First-principles data

At the DFT (r2SCAN) level, an O atom (bonded to 3 In; 2.95 Å from the defect) at an O vacancy with one H 2.8 Å away (charge -1; as H on metal; the missing O was bonded to 4 In; the metals nearest to the vacant site are In at 1.7 Å, In at 2.0 Å, In at 2.2 Å, In at 2.4 Å and Ga at 3.4 Å) in amorphous In-Ga-Zn oxide (In:Ga:Zn = 3:2:1) (remark: such values missed their lab check; a learned potential made the glass; it may ionize in a larger cell; metals trap two of the electrons, and in HSE06 such forms are almost never as stable as charge +1) shows a NQCC C_Q for ¹⁷O of 5.88 MHz and an EFG asymmetry parameter η of 0.50.

At the LAK on r2SCAN geometries level, an O atom (bonded to 2 Ga and 1 Zn; 2.90 Å from the defect) at interstitial H (charge -1; as H on metal; nearest metals Zn at 1.6 Å, Zn at 1.8 Å, Ga at 2.8 Å, Zn at 2.9 Å and Zn at 2.9 Å) in amorphous Ga-Zn oxide (Ga:Zn = 1:1) (remark: such values missed their lab check; a learned potential made the glass; usually not the lowest form at this charge) shows a NQCC C_Q for ¹⁷O of 4.35 MHz.

At the LAK on r2SCAN geometries level, an O atom (bonded to 4 In; 3.45 Å from the defect) at an O vacancy (charge +2; the missing O was bonded to 1 In and 2 Zn; nearest metals In at 2.2 Å, Zn at 2.3 Å, Zn at 2.5 Å, In at 3.2 Å and In at 3.7 Å) in amorphous indium zinc oxide with an atomic In:Zn ratio of 5:1 (remark: such values missed their lab check; a learned potential made the glass) shows a NQCC C_Q for ¹⁷O of 1.77 MHz.

At the LAK on r2SCAN geometries level, an O atom (bonded to 3 In and 1 Zn at 2.06 to 2.33 Å) in amorphous In-Ga-Zn oxide (In:Ga:Zn = 2:3:1) (defect-free, quenched sample 4) (remark: such values missed their lab check; a learned potential made the glass) shows a NQCC C_Q for ¹⁷O of 2.43 MHz.

At the DFT (r2SCAN) level, an O atom (neighbours Ga at 1.83 Å (which has 5 O), Zn at 1.86 Å (4 O), Zn at 2.01 Å (4 O); 2.68 Å from the defect) at an O vacancy holding one H (charge -1; as H on metal; the missing O was bonded to 4 Zn; nearest metals Zn at 1.7 Å, Zn at 2.0 Å, Zn at 2.3 Å, Zn at 2.7 Å and Zn at 3.3 Å) in amorphous gallium zinc oxide with an atomic Ga:Zn ratio of 1:2 (remark: such values missed their lab check; a learned potential made the glass; it may ionize in a larger cell; metals trap two of the electrons, and in HSE06 such forms are almost never as stable as charge +1; includes a lasting rearrangement of the glass) shows a NQCC C_Q for ¹⁷O of -2.81 MHz and an EFG asymmetry parameter η of 0.87.

At the HSE06 on r2SCAN geometries level, an O atom (bonded to 2 In and 2 Zn; 3.16 Å from the defect) at an O vacancy (charge +2; the missing O was bonded to 3 In and 1 Zn; nearest metals In at 2.0 Å, Zn at 2.3 Å, In at 2.4 Å, In at 2.7 Å and In at 3.5 Å) in amorphous indium zinc oxide with an atomic In:Zn ratio of 1:3 (remark: such values missed their lab check; a learned potential made the glass; includes a lasting rearrangement of the glass) shows a NQCC C_Q for ¹⁷O of 2.64 MHz.

At the HSE06 on r2SCAN geometries level, an O atom (bonded to 3 Ga; 3.66 Å from the defect) at interstitial H (charge -1; as H on metal; nearest metals Ga at 1.6 Å, Ga at 2.3 Å, Ga at 3.0 Å, Ga at 3.1 Å and Ga at 3.2 Å) in Ga$_{2}$O$_{3}$ with an amorphous structure (remark: such values missed their lab check; a learned potential made the glass; usually not the lowest form at this charge) shows a NQCC C_Q for ¹⁷O of 5.01 MHz.

At the LAK on r2SCAN geometries level, an O atom (bonded to 3 In and 1 Zn; 3.65 Å from the defect) at an O vacancy holding one H (charge +1; as H on metal; the missing O was bonded to 1 In and 3 Zn; nearest metals Zn at 2.0 Å, In at 2.2 Å, Zn at 2.3 Å, In at 3.0 Å and Zn at 3.1 Å) in amorphous indium zinc oxide with an atomic In:Zn ratio of 1:1 (remark: such values missed their lab check; a learned potential made the glass; includes a lasting rearrangement of the glass) shows a NQCC C_Q for ¹⁷O of 2.34 MHz.

According to HSE06 on r2SCAN geometries, an O atom (bonded to 2 Ga and 1 Zn; 3.59 Å from the defect) at an O vacancy (charge 0; the missing O was bonded to 1 Ga and 3 Zn; nearest metals Ga at 1.6 Å, Zn at 1.6 Å, Zn at 2.1 Å, Zn at 2.4 Å and Ga at 3.4 Å) in amorphous In-Ga-Zn oxide (In:Ga:Zn = 1:3:6) (remark: such values missed their lab check; a learned potential made the glass) has a NQCC C_Q for ¹⁷O of 4.16 MHz.

At the HSE06 on r2SCAN geometries level, an O atom (bonded to 2 In, 1 Ga and 1 Zn; 2.82 Å from the defect) at an O vacancy holding one H (charge -1; as H on metal; the missing O was bonded to 2 In and 2 Zn; nearest metals Zn at 1.7 Å, Zn at 1.9 Å, In at 2.4 Å, Zn at 2.5 Å and Ga at 3.2 Å) in amorphous In-Ga-Zn oxide (In:Ga:Zn = 3:1:1) (remark: such values missed their lab check; a learned potential made the glass; it may ionize in a larger cell; metals trap two of the electrons, and in HSE06 such forms are almost never as stable as charge +1; includes a lasting rearrangement of the glass) shows a NQCC C_Q for ¹⁷O of -2.73 MHz.

At the DFT (r2SCAN) level, an O atom (bonded to 2 Ga and 1 Zn; 3.66 Å from the defect) at an O vacancy holding two H (charge 0; as two H on metals; the missing O was bonded to 3 Ga; nearest metals Ga at 2.1 Å, Ga at 2.3 Å, Ga at 2.9 Å, Zn at 3.0 Å and Ga at 3.2 Å) in amorphous In-Ga-Zn oxide (In:Ga:Zn = 1:4:1) (remark: such values missed their lab check; a learned potential made the glass; includes a lasting rearrangement of the glass) shows a NQCC C_Q for ¹⁷O of 5.80 MHz and an EFG asymmetry parameter η of 0.58.

According to LAK on r2SCAN geometries, an O atom (bonded to 3 Ga; 2.75 Å from the defect) at an O vacancy (charge 0; the missing O was bonded to 2 In and 1 Ga; nearest metals In at 1.5 Å, Ga at 1.7 Å, Zn at 2.5 Å, In at 2.7 Å and Ga at 3.0 Å) in low-density a-InGaZnO$_{4}$ model with ρ = 4.75 g·cm⁻³ (remark: such values missed their lab check; a learned potential made the glass; includes a lasting rearrangement of the glass) has a NQCC C_Q for ¹⁷O of 4.96 MHz.

According to LAK on r2SCAN geometries, an O atom (bonded to 3 In and 1 Ga; 2.87 Å from the defect) at an O vacancy holding two H (charge 0; as two H on metals; the missing O was bonded to 2 In and 2 Ga; nearest metals In at 1.9 Å, Ga at 2.1 Å, In at 2.1 Å, Ga at 2.9 Å and Ga at 3.4 Å) in amorphous indium gallium oxide with an atomic In:Ga ratio of 2:1 (remark: such values missed their lab check; a learned potential made the glass; includes a lasting rearrangement of the glass) has a NQCC C_Q for ¹⁷O of -1.97 MHz.

According to DFT (r2SCAN), an O atom (bonded to 4 Zn; 3.91 Å from the defect) at an O vacancy holding one H (charge -1; as H on metal; the missing O was bonded to 1 Ga and 3 Zn; nearest metals Ga at 1.6 Å, Zn at 1.8 Å, Zn at 2.1 Å, Zn at 2.7 Å and Ga at 3.2 Å) in amorphous gallium zinc oxide with an atomic Ga:Zn ratio of 1:5 (remark: such values missed their lab check; a learned potential made the glass; metals trap two of the electrons, and in HSE06 such forms are almost never as stable as charge +1) has a NQCC C_Q for ¹⁷O of -2.15 MHz and an EFG asymmetry parameter η of 0.13.

At the LAK on r2SCAN geometries level, an O atom (bonded to 3 In at 2.06 to 2.19 Å) in amorphous indium gallium oxide with an atomic In:Ga ratio of 3:1 (quenched structure 6, no defects) (remark: such values missed their lab check; a learned potential made the glass) shows a NQCC C_Q for ¹⁷O of 4.89 MHz.

According to r2SCAN with semicore states, an O atom (bonded to 4 In at 2.11 to 2.23 Å) in amorphous In2O3 (defect-free, quenched sample 5) (remark: such values missed their lab check; a learned potential made the glass) has a NQCC C_Q for ¹⁷O of -2.62 MHz.

At the DFT (r2SCAN) level, an O atom (bonded to 2 In and 1 Ga; 3.36 Å from the defect) at an O vacancy with one H 4.2 Å away (charge -1; as H on metal; the missing O was bonded to 4 Zn; the metals nearest to the vacant site are Zn at 1.5 Å, Zn at 1.7 Å, In at 2.1 Å, Zn at 2.7 Å and Zn at 3.3 Å) in amorphous mixed oxide of indium, gallium and zinc in the atomic proportions 1:1:4 (remark: such values missed their lab check; a learned potential made the glass; it may ionize in a larger cell; metals trap two of the electrons, and in HSE06 such forms are almost never as stable as charge +1) shows a NQCC C_Q for ¹⁷O of 4.74 MHz and an EFG asymmetry parameter η of 0.17.

According to HSE06 on r2SCAN geometries, an O atom (bonded to 2 In and 1 Zn; 3.34 Å from the defect) at an O vacancy (charge +2; the missing O was bonded to 3 In; nearest metals In at 2.3 Å, In at 2.4 Å, In at 2.5 Å, Zn at 3.2 Å and In at 3.4 Å) in amorphous mixed oxide of indium, gallium and zinc in the atomic proportions 2:1:2 (remark: such values missed their lab check; a learned potential made the glass; includes a lasting rearrangement of the glass) has a NQCC C_Q for ¹⁷O of 4.63 MHz.

At the DFT (r2SCAN) level, an O atom (bonded to 2 In and 2 Zn; 3.97 Å from the defect) at interstitial H (charge +1; as a hydroxyl; nearest metals Zn at 2.4 Å, In at 2.5 Å, In at 2.6 Å, In at 2.7 Å and Zn at 2.8 Å) in amorphous indium zinc oxide with an atomic In:Zn ratio of 2:1 (remark: such values missed their lab check; a learned potential made the glass) shows a NQCC C_Q for ¹⁷O of 2.42 MHz and an EFG asymmetry parameter η of 0.08.

According to LAK on r2SCAN geometries, an O atom (bonded to 2 Ga and 1 Zn at 1.82 to 1.99 Å) in amorphous gallium zinc oxide with an atomic Ga:Zn ratio of 5:1 (quenched structure 6, no defects) (remark: such values missed their lab check; a learned potential made the glass) has a NQCC C_Q for ¹⁷O of 5.89 MHz.

According to r2SCAN with semicore states, an O atom (bonded to 4 In at 2.09 to 2.39 Å) in amorphous mixed oxide of indium, gallium and zinc in the atomic proportions 10:1:1 (quenched structure 7, no defects) (remark: such values missed their lab check; a learned potential made the glass) has a NQCC C_Q for ¹⁷O of -1.86 MHz.

According to LAK on r2SCAN geometries, an O atom (bonded to 2 In and 2 Ga; 3.46 Å from the defect) at interstitial H (charge +1; as a hydroxyl; nearest metals Ga at 2.3 Å, Ga at 2.4 Å, In at 2.5 Å, Ga at 3.0 Å and In at 3.0 Å) in amorphous indium gallium oxide with an atomic In:Ga ratio of 1:2 (remark: such values missed their lab check; a learned potential made the glass) has a NQCC C_Q for ¹⁷O of 1.50 MHz.

According to LAK on r2SCAN geometries, an O atom (bonded to 2 In, 1 Ga and 1 Zn; 3.98 Å from the defect) at an O vacancy holding one H (charge -1; as H on metal; the missing O was bonded to 4 In; nearest metals In at 1.8 Å, In at 2.1 Å, In at 2.5 Å, In at 2.5 Å and Ga at 3.4 Å) in amorphous mixed oxide of indium, gallium and zinc in the atomic proportions 4:1:1 (remark: such values missed their lab check; a learned potential made the glass; it may ionize in a larger cell; metals trap two of the electrons, and in HSE06 such forms are almost never as stable as charge +1) has a NQCC C_Q for ¹⁷O of 3.32 MHz.

According to LAK on r2SCAN geometries, an O atom (bonded to 2 In, 1 Ga and 1 Zn; to 1 In, 1 Ga and 1 Zn without the defect; 3.36 Å from the defect) at an O vacancy (charge +2; the missing O was bonded to 2 Ga and 2 Zn; nearest metals Ga at 1.9 Å, Zn at 2.4 Å, Ga at 2.4 Å, Zn at 2.5 Å and Zn at 3.6 Å) in amorphous mixed oxide of indium, gallium and zinc in the atomic proportions 2:1:3 (remark: such values missed their lab check; a learned potential made the glass; includes a lasting rearrangement of the glass; the sign means little, as η is near 1) has a NQCC C_Q for ¹⁷O of 2.84 MHz.